Crystal, Space group, Case, Method, Result
GeC, #166, -0.5% biaxial strain in the (0001) plane, DFT (PBEsol), cell volume per atom 12.1 Å^3/atom
Ag3Ru3MoW, #38, on the lattice of WMoRu3Ir3, DFT (PBEsol), density of states N(E) averaged over approximately E_F ± 0.2 eV 0.640 states/eV per atom